Relaxed structures from a DFT study of N at the Σ17 (410)[001] symmetric tilt grain boundary in fcc Cu

They can include metastable forms and reference structures, such as a clean host or a free molecule. Learned potentials proposed many of the starting structures, and made any amorphous part.

A periodic cell (Cu161N), relaxed in r2SCAN with the first 27 atoms held:
162
Lattice="5.3635 -7.3714 0 5.3635 7.3714 0 0 0 23.923" pbc="T T T"
Cu 3.576 -4.219 0
Cu 7.151 -4.219 0
Cu 1.788 -2.368 0
Cu 5.363 -2.368 0
Cu 8.939 -2.368 0
Cu 3.576 -0.563 0
Cu 7.151 -0.563 0
Cu 5.363 3.152 0
Cu 5.363 6.808 0
Cu 5.363 -5.794 1.153
Cu 3.576 1.577 1.153
Cu 7.151 1.577 1.153
Cu 1.788 -0.205 1.53
Cu 5.363 -0.205 1.53
Cu 8.939 -0.205 1.53
Cu 3.576 -2.046 1.851
Cu 7.151 -2.046 1.851
Cu 5.363 5.325 1.851
Cu 3.576 -2.046 22.072
Cu 7.151 -2.046 22.072
Cu 5.363 5.325 22.072
Cu 1.788 -0.205 22.393
Cu 5.363 -0.205 22.393
Cu 8.939 -0.205 22.393
Cu 5.363 -5.794 22.77
Cu 3.576 1.577 22.77
Cu 7.151 1.577 22.77
Cu 5.362 -3.661 2.201
Cu 3.577 3.709 2.204
Cu 7.151 3.709 2.205
Cu 1.789 2.006 2.739
Cu 5.364 2.004 2.747
Cu 8.939 2.005 2.741
Cu 5.365 -7.179 3.207
Cu 3.578 0.193 3.209
Cu 7.15 0.193 3.21
Cu 1.794 -1.549 3.62
Cu 5.364 -1.55 3.619
Cu 8.938 -1.548 3.621
Cu 3.578 -3.251 4.036
Cu 7.152 -3.251 4.035
Cu 5.365 4.119 4.037
Cu 5.368 -4.963 4.444
Cu 3.574 2.401 4.455
Cu 7.157 2.401 4.457
Cu 1.791 0.658 4.898
Cu 5.366 0.653 4.918
Cu 8.944 0.657 4.9
Cu 3.588 -1.089 5.364
Cu 7.147 -1.09 5.366
Cu 5.368 6.277 5.357
Cu 5.371 -2.817 5.795
Cu 3.574 4.548 5.788
Cu 7.162 4.548 5.788
Cu 3.594 -4.546 6.212
Cu 7.146 -4.545 6.213
Cu 5.369 2.818 6.204
Cu 5.37 -6.264 6.621
Cu 3.567 1.098 6.641
Cu 7.175 1.097 6.641
Cu 1.794 -0.639 7.063
Cu 5.371 -0.632 7.116
Cu 8.947 -0.641 7.066
Cu 3.589 -2.378 7.537
Cu 7.156 -2.38 7.543
Cu 5.371 4.96 7.519
Cu 3.57 3.244 7.943
Cu 7.178 3.243 7.941
Cu 5.369 -4.104 7.972
Cu 1.749 1.547 8.421
Cu 5.375 1.528 8.366
Cu 8.992 1.543 8.422
Cu 5.373 7.163 8.745
Cu 3.511 -0.158 8.827
Cu 7.234 -0.163 8.829
Cu 1.787 -1.987 9.204
Cu 8.964 -1.991 9.216
Cu 5.369 -1.967 9.253
Cu 5.377 3.613 9.727
Cu 3.57 -3.674 9.76
Cu 7.17 -3.676 9.761
Cu 3.553 2.04 10.117
Cu 7.195 2.035 10.116
Cu 5.371 -5.218 10.234
Cu 5.373 0.209 10.458
Cu 1.575 0.266 10.634
Cu 9.177 0.253 10.637
Cu 3.535 -1.552 10.813
Cu 7.204 -1.555 10.812
Cu 5.386 5.682 10.797
Cu 5.372 -3.099 11.965
Cu 3.56 0.578 11.959
Cu 7.191 0.573 11.957
Cu 5.375 2.365 11.958
Cu 1.834 2.479 11.959
Cu 8.912 2.471 11.958
Cu 3.601 4.2 11.965
Cu 7.153 4.198 11.987
N 5.375 7.24 11.965
Cu 7.209 -1.555 13.109
Cu 3.543 -1.549 13.109
Cu 5.373 5.678 13.124
Cu 1.571 0.26 13.28
Cu 9.176 0.258 13.281
Cu 5.374 0.211 13.459
Cu 5.372 -5.223 13.688
Cu 3.552 2.036 13.804
Cu 7.195 2.031 13.803
Cu 3.572 -3.676 14.155
Cu 7.172 -3.677 14.163
Cu 5.375 3.61 14.192
Cu 1.786 -1.991 14.708
Cu 5.373 -1.964 14.669
Cu 8.963 -1.994 14.709
Cu 3.511 -0.159 15.094
Cu 7.234 -0.164 15.092
Cu 5.373 7.163 15.174
Cu 1.749 1.542 15.501
Cu 8.993 1.541 15.502
Cu 5.374 1.527 15.554
Cu 5.37 -4.104 15.948
Cu 3.57 3.241 15.978
Cu 7.175 3.242 15.977
Cu 3.588 -2.381 16.38
Cu 7.155 -2.379 16.382
Cu 5.374 4.96 16.403
Cu 5.369 -0.63 16.808
Cu 1.793 -0.642 16.855
Cu 8.949 -0.642 16.857
Cu 5.37 -6.268 17.301
Cu 3.567 1.097 17.28
Cu 7.173 1.095 17.28
Cu 3.591 -4.547 17.709
Cu 7.148 -4.545 17.709
Cu 5.371 2.817 17.716
Cu 5.368 -2.816 18.126
Cu 3.577 4.547 18.135
Cu 7.163 4.546 18.134
Cu 3.587 -1.089 18.555
Cu 7.148 -1.088 18.555
Cu 5.368 6.276 18.566
Cu 1.791 0.656 19.02
Cu 5.368 0.654 19.004
Cu 8.944 0.654 19.022
Cu 5.365 -4.965 19.477
Cu 3.577 2.402 19.466
Cu 7.157 2.4 19.467
Cu 3.579 -3.249 19.886
Cu 7.153 -3.249 19.886
Cu 5.366 4.119 19.887
Cu 1.793 -1.549 20.302
Cu 5.366 -1.549 20.301
Cu 8.937 -1.549 20.302
Cu 5.364 -7.179 20.715
Cu 3.58 0.194 20.712
Cu 7.15 0.193 20.713
Cu 1.79 2.007 21.182
Cu 5.364 2.004 21.176
Cu 8.938 2.007 21.183
Cu 5.365 -3.66 21.718
Cu 3.577 3.709 21.718
Cu 7.15 3.709 21.719

A slab (Cu162N), relaxed in r2SCAN with the first 27 atoms held:
163
Lattice="5.3635 -7.3714 0 5.3635 7.3714 0 0 0 35.94" pbc="T T F"
Cu 3.577 -2.036 16.774
Cu 7.152 -2.036 16.774
Cu 5.364 5.335 16.774
Cu 1.789 -0.191 17.088
Cu 5.364 -0.191 17.088
Cu 8.94 -0.191 17.088
Cu 5.364 -5.777 17.466
Cu 3.577 1.594 17.466
Cu 7.152 1.594 17.466
Cu 3.577 -4.198 18.611
Cu 7.152 -4.198 18.611
Cu 1.789 -2.352 18.621
Cu 5.364 -2.352 18.621
Cu 8.94 -2.352 18.621
Cu 3.577 -0.542 18.62
Cu 7.152 -0.542 18.62
Cu 5.364 3.173 18.611
Cu 5.364 6.829 18.62
Cu 5.364 -5.769 19.77
Cu 3.577 1.602 19.77
Cu 7.152 1.602 19.77
Cu 1.789 -0.186 20.148
Cu 5.364 -0.186 20.148
Cu 8.94 -0.186 20.148
Cu 3.577 -2.028 20.471
Cu 7.152 -2.028 20.471
Cu 5.364 5.343 20.471
Cu 5.347 -6.68 6.471
Cu 3.612 0.692 6.472
Cu 7.165 0.772 6.463
N 7.161 -3.169 6.787
Cu 1.799 2.324 6.757
Cu 5.386 2.407 6.86
Cu 8.941 2.411 6.859
Cu 5.311 -3.23 7.184
Cu 3.65 4.134 7.182
Cu 7.161 4.13 7.255
Cu 3.569 -1.514 7.639
Cu 7.166 -1.446 7.559
Cu 5.389 5.857 7.639
Cu 1.797 0.191 8.021
Cu 5.382 0.201 8.048
Cu 8.945 0.205 8.052
Cu 5.369 -5.405 8.528
Cu 3.592 1.965 8.528
Cu 7.164 1.974 8.543
Cu 7.162 -3.656 8.939
Cu 3.585 -3.64 8.937
Cu 5.374 3.731 8.935
Cu 1.798 -1.916 9.383
Cu 5.371 -1.919 9.368
Cu 8.955 -1.918 9.368
Cu 3.586 -0.194 9.81
Cu 7.161 -0.202 9.8
Cu 5.375 7.178 9.812
Cu 1.799 1.534 10.244
Cu 5.37 1.54 10.253
Cu 8.951 1.539 10.253
Cu 5.374 -4.102 10.673
Cu 3.587 3.27 10.673
Cu 7.16 3.267 10.678
Cu 3.587 -2.372 11.113
Cu 7.16 -2.374 11.107
Cu 5.371 5.001 11.113
Cu 5.372 -0.637 11.542
Cu 8.946 -0.637 11.543
Cu 1.797 -0.633 11.55
Cu 5.37 -6.27 11.993
Cu 3.584 1.102 11.991
Cu 7.158 1.101 11.988
Cu 3.584 -4.538 12.424
Cu 7.159 -4.538 12.416
Cu 5.369 2.832 12.424
Cu 5.369 -2.812 12.842
Cu 3.583 4.559 12.843
Cu 7.157 4.557 12.839
Cu 3.58 -1.08 13.274
Cu 7.157 -1.083 13.275
Cu 5.369 6.292 13.274
Cu 1.792 0.665 13.716
Cu 5.37 0.661 13.714
Cu 8.941 0.663 13.714
Cu 5.37 -4.959 14.169
Cu 3.577 2.413 14.168
Cu 7.155 2.414 14.172
Cu 3.578 -3.239 14.591
Cu 7.154 -3.24 14.589
Cu 5.367 4.132 14.592
Cu 1.791 -1.538 15.007
Cu 5.366 -1.538 15.007
Cu 8.942 -1.538 15.006
Cu 5.365 -7.163 15.416
Cu 3.579 0.208 15.417
Cu 7.153 0.208 15.417
Cu 1.79 2.019 15.881
Cu 5.365 2.017 15.875
Cu 8.942 2.017 15.876
Cu 5.364 -3.649 16.419
Cu 3.578 3.722 16.419
Cu 7.153 3.723 16.422
Cu 5.365 -3.642 20.821
Cu 3.576 3.729 20.821
Cu 7.152 3.73 20.819
Cu 1.789 2.025 21.355
Cu 5.365 2.025 21.354
Cu 8.941 2.025 21.353
Cu 5.365 -7.158 21.819
Cu 3.577 0.213 21.818
Cu 7.153 0.213 21.818
Cu 1.789 -1.533 22.236
Cu 5.365 -1.533 22.235
Cu 8.941 -1.533 22.235
Cu 3.576 -3.234 22.647
Cu 7.152 -3.234 22.648
Cu 5.365 4.137 22.647
Cu 5.365 -4.95 23.063
Cu 3.578 2.421 23.063
Cu 7.153 2.421 23.062
Cu 1.791 0.673 23.513
Cu 5.367 0.673 23.512
Cu 8.942 0.673 23.512
Cu 3.58 -1.073 23.966
Cu 7.155 -1.072 23.966
Cu 5.367 6.299 23.966
Cu 5.368 -2.805 24.402
Cu 3.581 4.566 24.402
Cu 7.157 4.567 24.403
Cu 3.582 -4.525 24.814
Cu 7.157 -4.526 24.815
Cu 5.37 2.846 24.814
Cu 5.37 -6.253 25.241
Cu 3.582 1.118 25.241
Cu 7.158 1.118 25.241
Cu 1.794 -0.625 25.69
Cu 5.37 -0.625 25.689
Cu 8.946 -0.625 25.689
Cu 3.583 -2.361 26.139
Cu 7.158 -2.361 26.138
Cu 5.37 5.01 26.139
Cu 5.37 -4.08 26.572
Cu 3.583 3.292 26.57
Cu 7.158 3.292 26.572
Cu 1.794 1.574 26.979
Cu 5.37 1.574 26.979
Cu 8.946 1.574 26.979
Cu 3.582 -0.178 27.395
Cu 7.158 -0.178 27.395
Cu 5.37 7.194 27.395
Cu 1.794 -1.971 27.9
Cu 5.37 -1.971 27.901
Cu 8.945 -1.971 27.9
Cu 3.583 -3.679 28.32
Cu 7.158 -3.679 28.32
Cu 5.37 3.692 28.32
Cu 5.37 -5.404 28.677
Cu 3.581 1.968 28.676
Cu 7.157 1.968 28.676
Cu 1.794 0.254 29.065
Cu 5.37 0.254 29.064
Cu 8.946 0.254 29.065
Cu 3.582 -1.432 29.451
Cu 7.158 -1.432 29.453
Cu 5.369 5.939 29.452

A slab (Cu162N), relaxed in r2SCAN with the first 27 atoms held:
163
Lattice="5.3635 -7.3714 0 5.3635 7.3714 0 0 0 35.94" pbc="T T F"
Cu 3.577 -2.036 16.774
Cu 7.152 -2.036 16.774
Cu 5.364 5.335 16.774
Cu 1.789 -0.191 17.088
Cu 5.364 -0.191 17.088
Cu 8.94 -0.191 17.088
Cu 5.364 -5.777 17.466
Cu 3.577 1.594 17.466
Cu 7.152 1.594 17.466
Cu 3.577 -4.198 18.611
Cu 7.152 -4.198 18.611
Cu 1.789 -2.352 18.621
Cu 5.364 -2.352 18.621
Cu 8.94 -2.352 18.621
Cu 3.577 -0.542 18.62
Cu 7.152 -0.542 18.62
Cu 5.364 3.173 18.611
Cu 5.364 6.829 18.62
Cu 5.364 -5.769 19.77
Cu 3.577 1.602 19.77
Cu 7.152 1.602 19.77
Cu 1.789 -0.186 20.148
Cu 5.364 -0.186 20.148
Cu 8.94 -0.186 20.148
Cu 3.577 -2.028 20.471
Cu 7.152 -2.028 20.471
Cu 5.364 5.343 20.471
Cu 5.374 -6.651 6.472
Cu 3.585 0.722 6.474
Cu 7.163 0.721 6.474
Cu 1.798 2.409 6.861
Cu 5.374 2.408 6.861
Cu 8.951 2.408 6.861
Cu 5.374 -3.244 7.256
Cu 3.586 4.128 7.255
Cu 7.161 4.128 7.256
Cu 3.586 -1.517 7.618
Cu 7.163 -1.518 7.618
Cu 5.375 5.854 7.617
Cu 1.797 0.188 8.033
Cu 5.374 0.188 8.032
Cu 8.951 0.188 8.032
Cu 5.374 -5.395 8.53
Cu 3.585 1.977 8.531
Cu 7.162 1.977 8.53
Cu 3.586 -3.641 8.947
Cu 7.162 -3.641 8.947
Cu 5.374 3.73 8.947
Cu 1.799 -1.917 9.366
Cu 5.375 -1.916 9.365
Cu 8.951 -1.917 9.367
Cu 3.586 -0.196 9.805
Cu 7.162 -0.196 9.804
Cu 5.374 7.176 9.807
Cu 1.798 1.533 10.245
Cu 5.374 1.533 10.244
Cu 8.949 1.533 10.244
Cu 5.374 -4.101 10.678
Cu 3.587 3.27 10.679
Cu 7.162 3.27 10.678
Cu 3.587 -2.369 11.11
Cu 7.161 -2.369 11.11
Cu 5.374 5.001 11.11
Cu 1.797 -0.637 11.543
Cu 5.372 -0.636 11.542
Cu 8.948 -0.637 11.543
Cu 5.371 -6.27 11.989
Cu 3.583 1.101 11.989
Cu 7.159 1.101 11.988
Cu 3.583 -4.54 12.42
Cu 7.158 -4.54 12.421
Cu 5.371 2.831 12.421
Cu 5.369 -2.812 12.843
Cu 3.581 4.559 12.842
Cu 7.157 4.559 12.842
Cu 3.581 -1.081 13.274
Cu 7.156 -1.081 13.273
Cu 5.368 6.291 13.273
Cu 1.792 0.662 13.715
Cu 5.368 0.662 13.715
Cu 8.943 0.662 13.715
Cu 5.367 -4.96 14.172
Cu 3.58 2.411 14.17
Cu 7.155 2.411 14.17
Cu 3.578 -3.241 14.59
Cu 7.154 -3.24 14.59
Cu 5.366 4.131 14.589
Cu 1.791 -1.538 15.008
Cu 5.366 -1.538 15.009
Cu 8.942 -1.538 15.008
Cu 5.366 -7.165 15.415
Cu 3.578 0.207 15.417
Cu 7.154 0.206 15.417
Cu 1.79 2.018 15.877
Cu 5.366 2.018 15.878
Cu 8.941 2.018 15.877
Cu 5.365 -3.648 16.42
Cu 3.578 3.723 16.418
Cu 7.152 3.723 16.418
Cu 5.364 -3.64 20.822
Cu 3.577 3.731 20.823
Cu 7.152 3.731 20.823
Cu 1.79 2.027 21.355
Cu 5.365 2.025 21.359
Cu 8.94 2.027 21.356
Cu 5.365 -7.157 21.823
Cu 3.579 0.213 21.818
Cu 7.152 0.214 21.818
Cu 1.787 -1.529 22.24
Cu 5.365 -1.531 22.234
Cu 8.944 -1.529 22.24
Cu 3.578 -3.233 22.652
Cu 7.153 -3.232 22.652
Cu 5.365 4.141 22.651
Cu 5.367 -4.949 23.058
Cu 3.579 2.422 23.064
Cu 7.153 2.422 23.064
Cu 1.794 0.677 23.513
Cu 5.366 0.672 23.519
Cu 8.94 0.677 23.514
Cu 3.582 -1.069 23.965
Cu 7.154 -1.068 23.965
Cu 5.369 6.302 23.976
Cu 5.369 -2.805 24.406
Cu 3.58 4.568 24.404
Cu 7.16 4.568 24.404
Cu 3.583 -4.525 24.82
Cu 7.156 -4.525 24.822
Cu 5.371 2.849 24.815
Cu 5.37 -6.249 25.238
Cu 3.58 1.12 25.246
Cu 7.16 1.118 25.246
Cu 1.8 -0.621 25.69
Cu 5.37 -0.628 25.697
Cu 8.943 -0.621 25.69
Cu 3.584 -2.353 26.135
Cu 7.158 -2.352 26.136
Cu 5.372 5.013 26.142
Cu 5.371 -4.089 26.587
Cu 3.583 3.295 26.571
Cu 7.16 3.294 26.571
Cu 1.797 1.571 26.989
Cu 5.37 1.568 26.965
Cu 8.945 1.57 26.988
Cu 3.575 -0.171 27.417
Cu 7.167 -0.169 27.417
Cu 5.372 7.196 27.373
Cu 1.805 -1.972 27.895
Cu 5.373 -1.976 27.891
Cu 8.938 -1.969 27.893
Cu 3.58 -3.668 28.311
Cu 7.166 -3.666 28.309
Cu 5.369 3.69 28.317
Cu 5.374 -5.339 28.744
Cu 3.6 1.976 28.675
Cu 7.139 1.978 28.675
Cu 5.371 0.26 29.068
Cu 1.836 0.273 29.16
Cu 8.909 0.278 29.158
Cu 3.608 -1.439 29.455
Cu 7.137 -1.436 29.456
Cu 5.371 5.858 29.466
N 5.372 -7.006 29.658

A slab (Cu161N), relaxed in r2SCAN with the first 27 atoms held:
162
Lattice="5.3635 -7.3714 0 5.3635 7.3714 0 0 0 35.94" pbc="T T F"
Cu 3.577 -2.036 16.774
Cu 7.152 -2.036 16.774
Cu 5.364 5.335 16.774
Cu 1.789 -0.191 17.088
Cu 5.364 -0.191 17.088
Cu 8.94 -0.191 17.088
Cu 5.364 -5.777 17.466
Cu 3.577 1.594 17.466
Cu 7.152 1.594 17.466
Cu 3.577 -4.198 18.611
Cu 7.152 -4.198 18.611
Cu 1.789 -2.352 18.621
Cu 5.364 -2.352 18.621
Cu 8.94 -2.352 18.621
Cu 3.577 -0.542 18.62
Cu 7.152 -0.542 18.62
Cu 5.364 3.173 18.611
Cu 5.364 6.829 18.62
Cu 5.364 -5.769 19.77
Cu 3.577 1.602 19.77
Cu 7.152 1.602 19.77
Cu 1.789 -0.186 20.148
Cu 5.364 -0.186 20.148
Cu 8.94 -0.186 20.148
Cu 3.577 -2.028 20.471
Cu 7.152 -2.028 20.471
Cu 5.364 5.343 20.471
Cu 5.374 -6.65 6.474
Cu 3.586 0.721 6.476
Cu 7.163 0.72 6.475
Cu 1.798 2.409 6.862
Cu 5.375 2.408 6.863
Cu 8.95 2.409 6.862
Cu 5.374 -3.243 7.257
Cu 3.586 4.128 7.257
Cu 7.162 4.128 7.257
Cu 3.587 -1.518 7.618
Cu 7.163 -1.517 7.619
Cu 5.374 5.854 7.618
Cu 1.798 0.189 8.033
Cu 5.375 0.188 8.034
Cu 8.95 0.189 8.034
Cu 5.374 -5.395 8.531
Cu 3.586 1.977 8.532
Cu 7.162 1.977 8.531
Cu 3.586 -3.641 8.948
Cu 7.162 -3.641 8.948
Cu 5.374 3.731 8.947
Cu 1.799 -1.916 9.366
Cu 5.375 -1.917 9.367
Cu 8.951 -1.917 9.367
Cu 3.586 -0.195 9.806
Cu 7.162 -0.196 9.807
Cu 5.374 7.176 9.806
Cu 1.798 1.534 10.246
Cu 5.374 1.534 10.246
Cu 8.95 1.533 10.245
Cu 5.374 -4.102 10.678
Cu 3.587 3.27 10.68
Cu 7.162 3.27 10.68
Cu 3.586 -2.369 11.11
Cu 7.162 -2.369 11.11
Cu 5.374 5.002 11.111
Cu 1.797 -0.636 11.543
Cu 5.372 -0.636 11.543
Cu 8.948 -0.636 11.544
Cu 5.371 -6.27 11.99
Cu 3.583 1.102 11.99
Cu 7.159 1.101 11.99
Cu 3.583 -4.539 12.421
Cu 7.158 -4.539 12.421
Cu 5.371 2.832 12.422
Cu 5.369 -2.812 12.841
Cu 3.582 4.56 12.842
Cu 7.157 4.56 12.843
Cu 3.58 -1.081 13.274
Cu 7.156 -1.08 13.273
Cu 5.369 6.291 13.274
Cu 1.792 0.663 13.715
Cu 5.367 0.663 13.714
Cu 8.944 0.663 13.715
Cu 5.368 -4.959 14.172
Cu 3.579 2.413 14.171
Cu 7.156 2.412 14.172
Cu 3.58 -3.24 14.59
Cu 7.154 -3.239 14.59
Cu 5.366 4.132 14.591
Cu 1.792 -1.537 15.009
Cu 5.367 -1.538 15.007
Cu 8.941 -1.537 15.008
Cu 5.366 -7.164 15.416
Cu 3.578 0.208 15.416
Cu 7.153 0.208 15.416
Cu 1.79 2.018 15.878
Cu 5.365 2.017 15.875
Cu 8.941 2.017 15.877
Cu 5.365 -3.648 16.421
Cu 3.577 3.723 16.418
Cu 7.153 3.723 16.418
Cu 5.364 -3.641 20.823
Cu 3.577 3.73 20.819
Cu 7.152 3.731 20.817
Cu 1.788 2.025 21.356
Cu 5.365 2.03 21.352
Cu 8.942 2.027 21.355
Cu 5.365 -7.155 21.821
Cu 3.58 0.212 21.822
Cu 7.151 0.213 21.821
Cu 1.79 -1.529 22.236
Cu 5.366 -1.533 22.234
Cu 8.941 -1.53 22.235
Cu 3.578 -3.231 22.647
Cu 7.155 -3.233 22.644
Cu 5.363 4.14 22.651
Cu 5.367 -4.948 23.066
Cu 3.578 2.421 23.061
Cu 7.155 2.428 23.057
Cu 1.793 0.675 23.514
Cu 5.37 0.677 23.514
Cu 8.94 0.677 23.508
Cu 3.585 -1.072 23.973
Cu 7.154 -1.075 23.971
Cu 5.366 6.307 23.963
Cu 5.373 -2.806 24.405
Cu 3.577 4.566 24.403
Cu 7.158 4.572 24.4
Cu 3.581 -4.521 24.819
Cu 7.158 -4.522 24.817
Cu 5.369 2.848 24.816
Cu 5.365 -6.247 25.243
Cu 3.585 1.123 25.236
Cu 7.16 1.125 25.232
Cu 1.796 -0.621 25.688
Cu 5.382 -0.627 25.699
Cu 8.936 -0.618 25.685
Cu 3.584 -2.359 26.142
Cu 5.367 5.019 26.122
Cu 7.171 -2.358 26.151
Cu 5.366 -4.085 26.576
Cu 3.589 3.292 26.585
Cu 7.155 3.305 26.575
Cu 1.801 1.552 26.966
Cu 5.384 1.575 26.965
Cu 8.927 1.563 26.976
Cu 3.602 -0.179 27.388
Cu 7.155 -0.198 27.433
Cu 5.358 7.197 27.396
Cu 1.784 -1.966 27.885
Cu 8.933 -1.95 27.889
Cu 5.428 -1.893 27.946
Cu 7.225 -3.7 28.343
Cu 5.359 3.716 28.326
Cu 3.532 -3.662 28.371
Cu 3.6 1.963 28.673
Cu 7.143 1.978 28.66
Cu 5.362 -5.482 28.771
N 5.388 -3.603 28.788
Cu 8.914 0.241 29.045
Cu 1.807 0.253 29.058
Cu 5.368 0.316 29.056
Cu 5.381 5.965 29.44
Cu 3.545 -1.368 29.463
